DFT results

When W$_{2}$CSi (space group R$\bar{3}$m, No. 166) is calculated with r2SCAN, the volume per atom is 13 Å³/atom.

We ran PBE on GeSiO4 (space group F-43m) and found that its volume per atom is 19 Å³/atom.